crystal & symmetry & case & method & remark & ¹¹⁵In nuclear quadrupole coupling constant [MHz] & N↑ − N↓ in the atom's Voronoi cell [electrons] \\
\hline
bixbyite In2O3 & Ia-3 & Hf on In's site next to interstitial O, charge 0, spin 1/2, on the In site with 6 O at a mean 2.19 Å, about C1 symmetry, nucleus: In with 6 O at 2.13 to 2.27 Å, 3.11 Å from the atom with the most spin & DD-PBE0 on HSE06 geometries & this charge is never the stable one & 170 & -0.003 \\